Computed values

* amorphous mixed oxide of indium, gallium and zinc in the atomic proportions 4:1:1, O atom (bonded to 4 In; 2.65 Å from the defect) at an O vacancy holding two H (charge +2; as one H on metal and a hydroxyl; the missing O was bonded to 3 In and 1 Ga; nearest metals In at 2.2 Å, In at 2.2 Å, In at 2.3 Å, Ga at 2.4 Å and In at 3.1 Å): r²SCAN (remark: such values missed their lab check; a learned potential made the glass) quadrupole coupling C_Q of ¹⁷O 2.95 MHz, field-gradient asymmetry η 0.69
* glassy InGaZnO4, O atom (bonded to 1 In, 1 Ga and 1 Zn; 3.19 Å from the defect) at interstitial H (charge -1; as a hydroxyl; nearest metals Ga at 2.4 Å, Zn at 2.7 Å, In at 2.7 Å, Ga at 2.9 Å and Ga at 3.0 Å): r²SCAN (remark: such values missed their lab check; a learned potential made the glass; metals trap two of the electrons, and in HSE06 such forms are almost never as stable as charge +1; includes a lasting rearrangement of the glass; the sign means little, as η is near 1) quadrupole coupling C_Q of ¹⁷O 4.37 MHz, field-gradient asymmetry η 0.95